wurtzite AlN (space group P63mc), Pt on Al's site, charge +1, spin 1, about C3v symmetry, nucleus: Al with 4 N at 1.87 to 1.89 Å, 3.18 Å from the atom with the most spin, mean of 6 alike by hybrid DFT (HSE06) (remark: the isotropic part lacks core polarization) => smallest-magnitude principal component of A(²⁷Al) 1.55 MHz, intermediate-magnitude principal value of the ²⁷Al hyperfine tensor 2.13 MHz, principal ²⁷Al hyperfine coupling of largest magnitude 4.42 MHz